Simulation summary

According to DFT (LDA), the rock-salt polymorph of MgO (I4/mmm phase, (001) film, biaxial strain of +2%) (remark: not checked against measurements) has a strain energy E<sub>strain</sub> relative to the zero-stress cell of 15.5 meV per formula unit and a mean in-plane stress σ<sub>∥</sub> (tension positive) of 6.6 GPa.

According to rev-vdW-DF2, the reaction MoO2Cl2* + SiH3* → MoO2Cl* + SiH3Cl* on Si-terminated hexagonal MoSi2(10-11) (remark: further bonds break past the saddle) has a breaking Mo-Cl bond distance at the TS of 2.46 angstrom, a Cl···Si distance in the TS geometry (bond making) of 2.96 angstrom, an abs(ν<sub>imag</sub>) at the TS, rigid slab of 136 cm⁻¹, a q<sub>Bader</sub>(ads) at the TS of -2.33 e and a zero-point energy correction to the forward activation energy of 0.02 eV.

According to LAK ΔSCF on r²SCAN geometries, a Ga atom (neighbours O at 1.81, 1.83, 1.83 and 1.92 Å; nearest metal Zn at 3.24 Å; 2.41 Å from the defect) at interstitial H (charge +1; as a hydroxyl; nearest metals Zn at 2.2 Å, Ga at 2.4 Å, In at 2.5 Å, In at 2.8 Å and In at 2.9 Å) in amorphous multicomponent oxide with In, Ga and Zn cations in a mole ratio of 5:1:3 (remark: not checked against measurements; a learned potential made the glass; without the cell's charged background, about 0.2 eV higher per unit of positive charge) has an E<sub>B</sub>(Ga 2p) − ⟨E<sub>B</sub>(Ga 2p, defect-free film)⟩ of -0.07 eV.

At the r²SCAN+rVV10 level, the reaction SiH4 → SiH3* + H* (opening one of the surface's Si-Si bonds) on dimerized Si(100)-(2×1) surface saturated with one Cl atom per dimer atom (cell footprint 1.18 nm²) (remark: this method missed its lab check on barriers) shows a barrier height measured from the adsorbed state of 2.27 eV and an E<sub>TS</sub> − E(separated reactants) of 2.14 eV.

According to r²SCAN+rVV10, rock-salt ZnO co-doped with 25 at.% Na and 25 at.% Ga (cation basis) (σ = 0, single SQS configuration, Zn<sub>24</sub>Na<sub>12</sub>Ga<sub>12</sub>O<sub>48</sub>) (remark: not checked against measurements) has an a-axis lattice parameter of 4.290 angstrom.

At the transition-state theory on r²SCAN+rVV10 level, one Kr atom in hydrogenated amorphous SiCN with 21 atomic percent hydrogen (simulated as Si<sub>46</sub>N<sub>32</sub>C<sub>26</sub>H<sub>28</sub>) (bottleneck in one cell, ring of 8 Si + 4 C + 4 N, center 1.57 Å from the closest atom of the pristine glass, closest contact d(Kr–H) = 2.20 Å) (remark: not checked against measurements; the glass is a bond-switching model; uncertain by an order of magnitude or more; a real film may be far more permeable) shows a log₁₀ gas permeability in mol·m/(m²·s·Pa), that cell, dilute limit, 25 °C of -60.1, a log₁₀ gas permeability in mol·m/(m²·s·Pa), that cell, dilute limit, 200 °C of -43.2 and a log₁₀ gas permeability in mol·m/(m²·s·Pa), that cell, dilute limit, 400 °C of -34.7.

At the r²SCAN ΔSCF level, a Ga atom (with a share of the trapped electrons; neighbours O at 1.84, 1.88 and 1.89 Å; nearest metal Zn at 2.56 Å; 1.67 Å from the defect) at an O vacancy holding one H (charge -1; as H on metal; the missing O was bonded to 1 Ga and 2 Zn; nearest metals Zn at 1.3 Å, Zn at 1.6 Å, Ga at 1.7 Å, In at 3.1 Å and Zn at 3.5 Å) in amorphous InGaZnO4 of low density (5.24 g/cm³) (remark: not checked against measurements; a learned potential made the glass; metals trap two of the electrons, and in HSE06 such forms are almost never as stable as charge +1; without the cell's charged background, about 0.2 eV higher per unit of positive charge) shows an E<sub>B</sub>(Ga 2p) − ⟨E<sub>B</sub>(Ga 2p, defect-free film)⟩ of -0.77 eV.

According to optB88-vdW//rev-vdW-DF2, H2 adsorbed on Ru(0001) precovered with 1.3 cymene per nm² (1.59 nm² cell, cymene: p-cymene) (remark: the same calculation in rev-vdW-DF2 missed its lab check on clean surfaces; an adsorbed state may be short-lived) has an E<sub>ads</sub> (negative if bound) of -0.35 eV.

At the PBE0-D3(BJ)//ωB97X-D3(BJ) level, CF<sub>3</sub>⁻ formation via Al atom loss upon electron attachment to gas-phase Al(CF<sub>3</sub>) (remark: not checked against measurements) shows a thermochemical onset at 0 K of 1.35 eV.

At the harmonic transition-state theory on rev-vdW-DF2 level, cyclo[C(CHCH<sub>2</sub>)CHCHCHCHCH]_ad + O_ad → cyclo[C(CHCH)CHCHCHCHCH]_ad + OH_ad on the (110) surface of Mo (remark: this method missed its lab check on barriers) shows a common logarithm of the rate constant of the forward reaction in s⁻¹ per site, at 200 °C and unit coverages of -0.3, a common logarithm of the rate constant of the forward reaction in s⁻¹ per site, at 300 °C and unit coverages of 2.0, a common logarithm of the rate constant of the forward reaction in s⁻¹ per site, at 400 °C and unit coverages of 3.7 and a log₁₀(k_−1/s⁻¹), reverse step, per site with θ = 1 for each reacting adsorbate, T = 300 °C of 8.9.

According to DFT (r2SCAN), an extra Ge atom in amorphous Al2O3 (charge +2, mean over cells' lowest sites) (remark: a learned potential made the glass) has a q<sub>Bader</sub>(Ge) of 1.31 e and a total magnetization of 0 Bohr magnetons.

At the transition-state theory on rev-vdW-DF2//r²SCAN+rVV10 level, the reaction [S]* + AlMe2(OiPr) → Me* + [S]AlMe(OiPr)* (AlMe2(OiPr) = isopropoxodimethylaluminium) at a full inhibitor layer of butanethiol (bound by BuSH → C4H9* + S* + ½ H2; 2.7 per nm²) on bare W(110) (1.48 nm² cell, gas at 10 Pa) (remark: not checked against measurements; an unconfirmed saddle; with estimated vibrations) shows a log10[k(250 °C)/s⁻¹] for the adsorbed precursor state reacting of 4.4.